Computed values

Compound, Space group, System, Functional, Remark, E_form [eV]
ZrAuIn, P6_3/mmc, "neutral Zr(Au), 36 atoms per supercell, pure elements as reference", r2SCAN+SOC, -, 1.80
Sc2SeS, R3m, "neutral V(Sc) (site 2 of 2), 52 atoms per supercell, pure elements as reference", r²SCAN, -, 1.85
Sn2Ge4SeTe5, P1, "neutral V(Te) (site 3 of 5), 24 atoms per supercell, pure elements as reference", WC, doubtful: it includes the strain energy of another functional's geometry, 1.86
Li2TlI3, P-4m2, "neutral I interstitial, 48-atom cell, from the pure elements", r2SCAN+rVV10, -, 0.91
CoGeTe, Pbca, "neutral Te(Ge), 24 atoms per supercell, pure elements as reference", SevenNet-l3i5 (machine-learned potential), -, 0.40
MgCdSTe, I2_12_12_1, "neutral O(i), 32 atoms per supercell, pure elements as reference", MACE-MPA-0 (machine-learned potential), -, -0.93
Hf2TaNbO8, Cmm2, "neutral O vacancy (site 4 of 4), 24-atom cell, from the pure elements", PBEsol, -, 5.79
TiPd6Bi, P4/mmm, "neutral V(Ti), 32 atoms per supercell, pure elements as reference", PBEsol, -, 3.34
Ga2Al4N5P, P3m1, "neutral V(Al) (site 3 of 4), 36 atoms per supercell, pure elements as reference", PBEsol, -, 6.67
HfAuAl, P-6m2, "neutral Al(Au), 36 atoms per supercell, pure elements as reference", PBEsol, -, 0.53
Mg2Pt9Ga, P4/mmm, "neutral Mg vacancy, 24-atom cell, from the pure elements", PBEsol, -, 3.54
NbMo5Ir2, P-4m2, "neutral V(Nb), 32 atoms per supercell, pure elements as reference", PBEsol, -, 2.95
BaMg2S3, Immm, "neutral V(Ba), 30 atoms per supercell, pure elements as reference", HSE06, doubtful: it includes the strain energy of another functional's geometry, 8.00
Hg2Zn5Te7, I-4m2, "neutral Te(Zn) (site 2 of 3), 28 atoms per supercell, pure elements as reference", HSE06, doubtful: it includes the strain energy of another functional's geometry, 2.88
Y5Zr3N8, R-3m, "neutral V(Y) (site 1 of 3), 32 atoms per supercell, pure elements as reference", r²SCAN, -, 4.95
orthorhombic BaH4P2O8, -, "neutral V(H) (site 2 of 2), 60 atoms per supercell, pure elements as reference", HSE06, doubtful: it includes the strain energy of another functional's geometry, 3.24